Simulation summary

When the zinc–cobalt complex (Zn_Si–Coᵢ) in silicon (Si) (charge 0, spin 1/2, about Cs symmetry, nucleus: Co with 1 Zn at 2.40 Å and 9 Si at 2.46 to 2.84 Å, part of the defect and with the most spin) is calculated with DD-PBE0 on HSE06 geometries (remark: not checked against measurements; the ground state is unsure; may be spin-contaminated), the quadrupole coupling eQVzz/h of ⁵⁹Co is 18.4 MHz.
We ran hybrid DFT (HSE06) on a substitutional cobalt impurity at the gallium site in gallium arsenide (GaAs) (charge -1, spin 3/2, about Td symmetry, nucleus: Co with 4 As at 2.42 Å, part of the defect and with the most spin) (remark: not checked against measurements) and found that its quadrupole coupling eQVzz/h of ⁵⁹Co is 0.00 MHz.
We ran hybrid DFT (HSE06) on a substitutional cobalt impurity at the magnesium site in magnesium oxide (MgO) (charge 0, spin 3/2, about D2h symmetry, nucleus: Co with 6 O at 2.12 to 2.13 Å, part of the defect and with the most spin) (remark: not checked against measurements) and found that its quadrupole coupling eQVzz/h of ⁵⁹Co is -118 MHz and its field-gradient asymmetry η is 0.43.